According to r2SCAN+U, Ag2CuRhO4 in P2/m has an average QTAIM atomic volume of Ag of 18.7 Å^3, an average QTAIM atomic volume of Cu of 9.3 Å^3, an average QTAIM atomic volume of Rh of 10.7 Å^3 and an average QTAIM atomic volume of O of 10.8 Å^3. According to r2SCAN+rVV10, ZrBa3As3 in Cmce has an average QTAIM atomic volume of Ba of 30.7 Å^3, an average QTAIM atomic volume of Zr of 17.3 Å^3 and an average QTAIM atomic volume of As of 43.4 Å^3. At the r²SCAN level, PdRh2Sc3 in P4/mmm shows an average QTAIM atomic volume of Sc of 10.4 Å^3, an average QTAIM atomic volume of Rh of 23.6 Å^3 and an average QTAIM atomic volume of Pd of 23.7 Å^3. According to r2SCAN+rVV10, Cr3RbTe5 in C2/m has an average QTAIM atomic volume of Rb of 30.1 Å^3, an average QTAIM atomic volume of Cr of 12.3 Å^3 and an average QTAIM atomic volume of Te of 37.1 Å^3. According to r²SCAN, Zn2Pt2O7 in Fd-3m has an average QTAIM atomic volume of Zn of 9.6 Å^3, an average QTAIM atomic volume of Pt of 11.8 Å^3 and an average QTAIM atomic volume of O of 10.8 Å^3. According to r2SCAN+rVV10, C8H9BF5NS in P-1 has an average QTAIM atomic volume of C of 8.5 Å^3, an average QTAIM atomic volume of H of 6.7 Å^3, an average QTAIM atomic volume of B of 2.9 Å^3, an average QTAIM atomic volume of N of 9.8 Å^3, an average QTAIM atomic volume of S of 26.8 Å^3 and an average QTAIM atomic volume of F of 15.3 Å^3. At the r²SCAN level, AlY2Ge6 in C2/m shows an average QTAIM atomic volume of Y of 16.3 Å^3, an average QTAIM atomic volume of Al of 8.1 Å^3 and an average QTAIM atomic volume of Ge of 23.6 Å^3. According to r²SCAN, dimanganese nitride (Mn2N) in P4_2/mnm has an average QTAIM atomic volume of Mn of 11.9 Å^3 and an average QTAIM atomic volume of N of 10.4 Å^3. According to r²SCAN, Zn7PtBa2 in P-4m2 has an average QTAIM atomic volume of Ba of 26.2 Å^3, an average QTAIM atomic volume of Pt of 26.3 Å^3 and an average QTAIM atomic volume of Zn of 19.6 Å^3. At the r²SCAN level, PdTl2KF6 in P2_1/c shows an average QTAIM atomic volume of K of 18.5 Å^3, an average QTAIM atomic volume of Tl of 30.0 Å^3, an average QTAIM atomic volume of Pd of 12.1 Å^3 and an average QTAIM atomic volume of F of 14.9 Å^3. At the r²SCAN level, Y2Zn17 in P63/mmc shows an average QTAIM atomic volume of Y of 16.4 Å^3 and an average QTAIM atomic volume of Zn of 15.3 Å^3. At the r²SCAN level, Ga3PdSc6 in P2_1/m shows an average QTAIM atomic volume of Sc of 13.1 Å^3, an average QTAIM atomic volume of Pd of 31.2 Å^3 and an average QTAIM atomic volume of Ga of 28.9 Å^3. At the r2SCAN+rVV10 level, C15H5BBr2Cl4F2N2O in P-1 shows an average QTAIM atomic volume of C of 9.5 Å^3, an average QTAIM atomic volume of H of 6.4 Å^3, an average QTAIM atomic volume of B of 1.2 Å^3, an average QTAIM atomic volume of O of 12.4 Å^3, an average QTAIM atomic volume of N of 11.7 Å^3 and an average QTAIM atomic volume of Br of 34.0 Å^3. According to r²SCAN, InSO5H in C2/c has an average QTAIM atomic volume of In of 11.4 Å^3, an average QTAIM atomic volume of H of 1.8 Å^3, an average QTAIM atomic volume of S of 3.4 Å^3 and an average QTAIM atomic volume of O of 15.8 Å^3. At the r²SCAN level, Tl3LiF4 in Pmn2_1 shows an average QTAIM atomic volume of Li of 3.0 Å^3, an average QTAIM atomic volume of Tl of 29.7 Å^3 and an average QTAIM atomic volume of F of 15.7 Å^3. At the r2SCAN+rVV10 level, SrAg2Rb2I6 in C2/m shows an average QTAIM atomic volume of Rb of 32.1 Å^3, an average QTAIM atomic volume of Ag of 24.9 Å^3, an average QTAIM atomic volume of Sr of 20.4 Å^3 and an average QTAIM atomic volume of I of 55.4 Å^3. According to r²SCAN, Sc4Rh7Sn6 in Im-3m has an average QTAIM atomic volume of Sc of 11.3 Å^3, an average QTAIM atomic volume of Rh of 20.3 Å^3 and an average QTAIM atomic volume of Sn of 20.5 Å^3. At the r2SCAN+rVV10 level, Li3TeI in P2_1/m shows an average QTAIM atomic volume of Li of 4.1 Å^3, an average QTAIM atomic volume of Te of 62.7 Å^3 and an average QTAIM atomic volume of I of 59.8 Å^3. According to r2SCAN+U+rVV10, Fe2BaI8 in C2/m has an average QTAIM atomic volume of Ba of 30.7 Å^3, an average QTAIM atomic volume of Fe of 14.1 Å^3 and an average QTAIM atomic volume of I of 51.6 Å^3. At the r²SCAN level, Sr2Ca3P4 in P21/c shows an average QTAIM atomic volume of Sr of 19.6 Å^3, an average QTAIM atomic volume of Ca of 14.4 Å^3 and an average QTAIM atomic volume of P of 35.5 Å^3. According to r2SCAN+rVV10, CsAgCmSe3 in Cmcm has an average QTAIM atomic volume of Cs of 36.8 Å^3, an average QTAIM atomic volume of Ag of 20.7 Å^3, an average Bader volume of Cm of 19.9 Å^3 and an average QTAIM atomic volume of Se of 34.6 Å^3. According to r2SCAN+rVV10, RbPuSnSe3 in P21/m has an average QTAIM atomic volume of Rb of 29.6 Å^3, an average QTAIM atomic volume of Pu of 21.6 Å^3, an average QTAIM atomic volume of Sn of 25.8 Å^3 and an average QTAIM atomic volume of Se of 39.0 Å^3. According to r²SCAN, Ga5Ir3 in P-4n2 has an average QTAIM atomic volume of Ir of 19.8 Å^3 and an average QTAIM atomic volume of Ga of 12.3 Å^3. At the r²SCAN level, TlGe3TaO9 in P-6c2 shows an average QTAIM atomic volume of Tl of 32.0 Å^3, an average QTAIM atomic volume of Ge of 7.9 Å^3, an average QTAIM atomic volume of Ta of 8.9 Å^3 and an average QTAIM atomic volume of O of 16.4 Å^3.